First-principles data

Crystal & Case & Method & Result \\
\hline
the transition state of the gas-phase ligand exchange WHCl5 + BH3 → WH2Cl4 + BH2Cl & singlet path, step 2 of 2 & ωB97X-V & B-Cl distance (bond that the reaction forms) 1.79 Å; B-Cl Mayer bond order (bond that the reaction forms) 1.12 \\
transition state of the gas-phase addition Mo((CH3)3CN)2Cl2 + BCl3 → Mo(BCl2NC(CH3)3)((CH3)3CN)Cl3 & singlet path & ωB97X-D3(BJ) & B-Cl distance (breaking bond) 2.32 Å; B-Cl Mayer bond order (breaking bond) 0.43; Mo-Cl distance (forming bond) 2.55 Å; Mo-Cl Mayer bond order (forming bond) 0.89; B-N distance (forming bond) 1.50 Å; B-N Mayer bond order (forming bond) 0.99 \\